Calculated properties

At the r²SCAN level, VMnCoB$_{2}$ in Imm2, #44 shows a rigidity modulus of 164 GPa and an E of 402 GPa.
According to r²SCAN, TaPdSi in Pnma has a rigidity modulus of 89.4 GPa and an E of 236 GPa.
At the r²SCAN+rVV10 level, K$_{2}$Al$_{2}$As$_{2}$O$_{7}$ in R$\bar{3}$m, #166 shows a rigidity modulus of 27 GPa and an E of 70 GPa.
At the r²SCAN level, Cr3Si in Pm-3n (no spin) shows a rigidity modulus of 170 GPa and an E of 422 GPa. As measured, Cr3Si (Pm-3n) has a shear modulus of 137 GPa and a Young's modulus of 351 GPa.
At the r²SCAN+rVV10 level, CuAuIn$_{2}$Se$_{4}$ in P$\bar{4}$2m, #111 shows a rigidity modulus of 12 GPa and an E of 33 GPa.
At the r²SCAN level, LiMgNiSn in F$\bar{4}$3m, #216 shows a rigidity modulus of 52 GPa and an E of 128 GPa.
At the r²SCAN level, Pr2NiMnO6 in P21/c shows a rigidity modulus of 83 GPa and an E of 216 GPa.
At the r²SCAN level, Y$_{4}$AuHg$_{3}$ in P4/mmm, #123 shows a rigidity modulus of 32 GPa and an E of 84 GPa.
At the r²SCAN level, kieserite-type MgSeO$_{4}$·H$_{2}$O shows a rigidity modulus of 28 GPa and an E of 72 GPa.
According to r²SCAN+rVV10, Na$_{2}$PtO$_{2}$ in Immm, #71 has a rigidity modulus of 32 GPa and an E of 85 GPa.
According to r²SCAN, AgZnVO$_{4}$ in Cc, #9 has a rigidity modulus of 10.2 GPa and an E of 29 GPa.
At the r²SCAN level, Au2O3 in Fdd2 shows a rigidity modulus of 45 GPa and an E of 119 GPa.
According to r²SCAN+rVV10, CsTi$_{2}$O$_{3}$N in P$\bar{1}$, #2 has a rigidity modulus of 30 GPa and an E of 81 GPa.
At the r²SCAN level, YBe$_{2}$Si$_{2}$ in I4/mmm, #139 shows a rigidity modulus of 21.5 GPa and an E of 60 GPa.
At the r²SCAN+rVV10 level, KCd$_{2}$Zn$_{2}$Sb$_{3}$ in P6$_{3}$/mmc, #194 shows a rigidity modulus of 16 GPa and an E of 42 GPa.
At the r²SCAN+rVV10 level, Cs$_{3}$W$_{5}$S$_{10}$F$_{3}$ in P$\bar{1}$, #2 shows a rigidity modulus of 18.8 GPa and an E of 48.3 GPa.
At the r²SCAN level, MnIr$_{3}$ in Pm$\bar{3}$m, #221 shows a rigidity modulus of 163 GPa and an E of 411 GPa.
At the PBE level, Lu$_{2}$S$_{3}$ (lutetium(III) sulfide) in Fddd, #70 shows a rigidity modulus of 34 GPa and an E of 84 GPa.
According to r²SCAN, TaBeP in Pnma, #62 has a rigidity modulus of 108.4 GPa and an E of 274 GPa.
At the r²SCAN level, CdNiO$_{3}$ in R$\bar{3}$, #148 shows a rigidity modulus of 57 GPa and an E of 153 GPa.
According to r²SCAN+rVV10, RbCoMn$_{3}$O$_{8}$ in R3m, #160 has a rigidity modulus of 33 GPa and an E of 84 GPa.
At the PBE level, Tm$_{2}$Pd$_{4}$SnSb in R$\bar{3}$m, #166 shows a rigidity modulus of 14.3 GPa and an E of 41 GPa.
According to r²SCAN, NiV$_{2}$N$_{2}$ in I4/mmm, #139 has a rigidity modulus of 123 GPa and an E of 312 GPa.
According to r²SCAN, IrPb2 in Fm-3m has a rigidity modulus of 27 GPa and an E of 75 GPa.